DFT results

crystal; case; method; shortest intermolecular Mo···O distance [angstrom]
solid MoSn(tBu)2(C5H5)(Me)(CO)3; molecular solid, C2/c, 4 f.u. per primitive cell; rev-vdW-DF2; 4.07